r2SCAN + SOC + Boltzmann transport gives hexagonal Ti2PbC [P6_3/mmc, no. 194] (remark: the same calculation in r2SCAN missed its lab check) a phonon-limited resistivity at 295 K (along a) of 15.9 μΩ cm, a phonon-limited resistivity at 295 K (along c) of 102 μΩ cm and a phonon-limited resistivity at 295 K (averaged over directions) of 22.1 μΩ cm.